Computed values

compound; system; method; remark; result
amorphous SiO2 surface with an OH density of 4.1 nm⁻²; "bis(cyclopentadienyl)cobalt adsorbed on a full inhibitor layer of acetic acid (bound by AcOH + OH* → C2H3O2* + H2O; 3.4 per nm²), 1.45 nm² surface unit cell, gas-phase pressure of 10 Pa"; transition-state theory on r²SCAN+rVV10; "not checked against measurements; one patch of a glass that a learned potential made; the slab has a lower form; with estimated vibrations"; log10(equilibrium coverage) of the molecularly adsorbed species at 250 °C, as a fraction of sites and with reactions neglected -7.2
pre-reaction complex of the gas-phase ligand exchange TiF4 + AlH(CH3)2 → TiHF3 + Al(CH3)2F; 2S+1 = 1; ωB97X-D3(BJ); -; "Ti–F distance (bond broken in the reaction) 2.03 Å; Mayer bond order of the Ti–F bond broken in the reaction 0.37; Al–H distance (bond broken in the reaction) 1.58 Å; Mayer bond order of the Al–H bond broken in the reaction 0.96; r_Ti–H (bond formed during the reaction) 4.00 Å; MBO(Ti–H) for the bond formed during the reaction 0.00"